Calculations on B substituting for Si (site 3 of 7) in GeSi7 (space group P1) (1 in 28) with MACE-MPA-0 (machine-learned potential) yield a substitution energy of 0.71 eV.
With DFT (PBEsol), we obtain for diaboleite (H4Pb2CuO4Cl2) a lattice constant a of 5.823 Å and a lattice constant c of 5.464 Å. Experiment gives it a = 5.869, c = 5.495 Å (diaboleite, X-ray powder diffraction).